{"compound": "aluminum indium gallium oxide (AlInGa2O6)", "space_group": "P-3m1", "system": "biaxially strained by -0.5% in the (0001) plane", "method": "PET-MAD-S 1.6 (machine-learned potential)", "energy relative to the unstrained cell [meV/atom]": 0.746, "mean in-plane stress, positive in tension [GPa]": -2.288}
{"compound": "ZrV4N5", "space_group": "Immm", "system": "-1.2% uniaxial strain along [100]", "method": "MACE-MPA-0 (machine-learned potential)", "energy relative to the unstrained cell [meV/atom]": 0.930, "uniaxial stress, positive in tension [GPa]": -2.661}
{"compound": "Pb2ZrTiO6", "space_group": "Amm2", "system": "+2% uniaxial strain along [010], other dimensions held", "method": "PBE", "energy relative to the unstrained cell [meV/atom]": 3.142, "uniaxial stress, positive in tension [GPa]": 3.801}
{"compound": "Sn3SiGe4", "space_group": "R3", "system": "+1% biaxial strain in the (0001) plane", "method": "GFN1-xTB (tight binding)", "energy relative to the unstrained cell [meV/atom]": 0.893, "mean in-plane stress, positive in tension [GPa]": 0.566}
{"compound": "Ga6AsSb5", "space_group": "Cm", "system": "-0.5% biaxial strain in the (001) plane", "method": "PET-MAD-S 1.6 (machine-learned potential)", "energy relative to the unstrained cell [meV/atom]": 0.497, "mean in-plane stress, positive in tension [GPa]": -0.570}
{"compound": "InGaN2", "space_group": "P3m1", "system": "+2% biaxial strain in the (0001) plane, other dimensions held", "method": "GFN1-xTB (tight binding)", "energy relative to the unstrained cell [meV/atom]": 6.980, "mean in-plane stress, positive in tension [GPa]": 3.600}
{"compound": "InGaPAs", "space_group": "R3m", "system": "+1.5% biaxial strain in the (0001) plane, other dimensions held", "method": "PET-MAD-S 1.6 (machine-learned potential)", "energy relative to the unstrained cell [meV/atom]": 4.928, "mean in-plane stress, positive in tension [GPa]": 2.099}
{"compound": "tin germanide (SnGe)", "space_group": "R3m", "system": "+3% (0001) biaxial strain, out-of-plane dimension fixed", "method": "MACE-MPA-0 (machine-learned potential)", "energy relative to the unstrained cell [meV/atom]": 15.14, "mean in-plane stress, positive in tension [GPa]": 2.541}
{"compound": "SrAl4", "space_group": "I4/mmm", "system": "+3% biaxial strain in the (110) plane", "method": "PET-MAD-S 1.6 (machine-learned potential)", "energy relative to the unstrained cell [meV/atom]": 13.32, "mean in-plane stress, positive in tension [GPa]": 3.098}
{"compound": "Mo3Mn3IrPt intermetallic", "space_group": "Pm", "system": "biaxially strained by +3% in the (001) plane", "method": "PET-OMat-S (machine-learned potential)", "energy relative to the unstrained cell [meV/atom]": 21.49, "mean in-plane stress, positive in tension [GPa]": 7.097}
{"compound": "magnesium cadmium zinc oxide (Mg2CdZnO4)", "space_group": "P4/mmm", "system": "biaxially strained by -1% in the (110) plane", "method": "MACE-MPA-0 (machine-learned potential)", "energy relative to the unstrained cell [meV/atom]": 1.854, "mean in-plane stress, positive in tension [GPa]": -2.728}
{"compound": "Pb2Cs2Cl3Br3", "space_group": "Pmmm", "system": "uniaxial strain ∥ [010]: +0.8%", "method": "SevenNet-0 (machine-learned potential)", "energy relative to the unstrained cell [meV/atom]": 0.323, "uniaxial stress, positive in tension [GPa]": 0.316}